Computed values

| Crystal | Space group | System | Functional | Calculated E_gap [eV] |
|---|---|---|---|---|
| intermetallic LiTiPtAl | F-43m | using the LiTiPtIn cell parameters | DFT (r2SCAN) | 1.08 |